Computed values

Ca3Pb (space group Pm-3m)
functional: WC
remark: doubtful: it includes the strain energy of another functional's geometry
enthalpy of mixing ΔH_mix with respect to pure Fm-3m calcium and Fm-3m lead: -436.1 meV/atom